Simulation summary

wurtzite GaN (P6$_3$mc), As$_\text{N}$–As$_\text{N}$ pair, in its lowest form at each charge; DD-r2SCAN (remark: not checked against measurements); lowest diagonal component of the elastic dipole tensor in its principal axes, for charge state +2 and a Fermi level at the valence band edge (positive if it swells the crystal): 25.2 eV; intermediate principal double-force moment of the defect (elastic dipole, positive = expansive), charge +2, Fermi level at the top of the valence band: 47.9 eV; largest principal value of the elastic dipole tensor in charge state +2 with the Fermi level at the VBM (positive for lattice expansion): 51.3 eV
F on O's site in amorphous In-Ga-Zn oxide (In:Ga:Zn = 2:1:1); HSE06 (relaxed in HSE06) (remark: a learned potential made the glass; not checked against measurements); site-to-site standard deviation of the oxygen vacancy filling energy (from ½F$_2$, charge 0 → +1, E$_F$ at the conduction band minimum): 0.30 eV; site-to-site standard deviation of the oxygen vacancy filling energy (from ½F$_2$, charge +2 → +1, E$_F$ at the conduction band minimum): 0.42 eV
amorphous In-Zn oxide (In:Zn = 2:1), O atom (bonded to 3 In and 1 Zn at 1.91 to 2.34 Å), defect-free, quenched sample 1; r2SCAN with semicore states (remark: such values missed their lab check; a learned potential made the glass); ¹⁷O C_Q: 1.71 MHz
OH-terminated α-cristobalite SiO$_2$(101), 4.9 single SiOH/nm², reaction OH* + EtSH → SEt* + H2O (surface group's replacement), 1.63 nm² cell; HSE06-D3(BJ)//r2SCAN+rVV10 (remark: not checked against measurements); ΔE‡ (from the adsorbed state): 1.62 eV; saddle-point energy relative to the separated reactants: 0.93 eV; ΔE‡_rev (adsorbed products): 1.20 eV